First-principles data

At the rev-vdW-DF2 level, an ordered monolayer of the phosphonic acid C10H6F17O3P (R-PO(OH)2 → RPO3H* + ½ H2, R = 1H,1H,2H,2H-perfluorodecyl) on bare Cu(111) substrate (Γ = 3.64 molecules nm⁻², 2/cell) (remark: not checked against measurements) shows a reaction energy per molecule (from the uncoated surface and the gas, negative if favourable) of -1.96 eV, a reaction energy per area (from the uncoated surface and the gas, negative if favourable) of -7.1 eV/nm² and a work function of the uncoated surface of 5.05 eV.